When a neutral vacant carbon site in zinc blende tin monocarbide (simulation box of 32 atoms) is calculated with PW91 (remark: doubtful: the moment doesn't fit the electron count, so bands are partly filled on this k-mesh), the net spin moment of the cell is 0.634 μB and the largest spin moment on one atom is 0.033 μB.
We ran GGA-PBEsol on Sn substituting for Al in Sc2GaAlO6 [R3] (1 in 4) and found that its net spin moment of the cell is 0.924 μB and its largest spin moment on one atom is 0.291 μB.
When Ce substituting for Y in YIn2AlO6 [R3] (25% Ce) is calculated with GGA-PBEsol (remark: doubtful: the moment doesn't fit the electron count, so bands are partly filled on this k-mesh), the net spin moment of the cell is 0.743 μB and the largest spin moment on one atom is 0.654 μB.
We ran rVV10 on a neutral In vacancy in InGaO3 [R32] (40-atom cell) and found that its net spin moment of the cell is 2.998 μB and its largest spin moment on one atom is 0.393 μB.